Computed values

crystal	symmetry	system	functional	remark	result
Rb$_2$SrBr$_4$	Pbam, No. 55	-	the study of doping limits (r²SCAN+rVV10, against HSE06's band edges)	-	n-type doping limit below the conduction-band bottom -0.10 eV; p-type doping limit above the valence-band top 0.93 eV
FeAl$_{31}$Bi$_{16}$Sb$_{16}$	C2, No. 5	-	r²SCAN+rVV10	-	density 5.28 g/cm³; energy above competing phases 57 meV/atom; cohesive energy 3.30 eV/atom
MgGaAlO$_4$	P4$_1$22, No. 91	native Mg interstitial	r²SCAN, against HSE06's band edges	-	defect's deepest level, from the nearer band edge 1.64 eV
Na$_7$Ti$_{16}$O$_{32}$	I$\bar{4}$2m, No. 121	-	r2SCAN	-	bulk modulus 143 GPa
Cs2SiS3	C2/m	gap: HSE06, wavelength: 589, thickness: 500	r²SCAN with independent particles and HSE06's gap, where absorption reaches 1 per μm	0.37 eV above the gap	photon energy at which absorption reaches 1 per μm 4.41 eV
Ca7CoZr12O32	Cm	-	r2SCAN	-	volume 14.1 Å³/atom
(1 0 1)-oriented Pd$_3$S surface	Cmcm, No. 63	-	r2SCAN	-	surface energy 1.14 J/m2
Fe$_{47}$NiGe$_{16}$	I4/mmm, No. 139	-	r2SCAN	-	magnetic moment 1.92 μB/atom
NbGaSi	Fdd2, No. 43	-	r2SCAN	-	formation energy -0.39 eV/atom
KO7SbZn4	P63mc, No. 186	-	r2SCAN	-	formation energy -1.70 eV/atom
(02$\bar{2}$1)-oriented CaMg$_2$Ni$_9$ surface	R$\bar{3}$m, No. 166	-	r2SCAN	on (02−21), with the saddle 1.43 eV below the gas	barrier to splitting gaseous CO2 in r2SCAN 0.00 eV
(0 2 1)-oriented Rb$_2$HgSe$_2$ surface	Pbam, No. 55	-	r²SCAN+rVV10	-	surface energy 0.25 J/m2